With PBEsol on HSE06 geometries, we obtain for Li at the Al position in wurtzite aluminum nitride (charge 0, spin 1, about Cs symmetry, nucleus: Al with 4 N at 1.87 to 1.89 Å, 1.89 Å from the atom with the most spin) a ²⁷Al CQ of 3.56 MHz and a N↑ − N↓ in the atom's Voronoi cell of 0.001 electrons.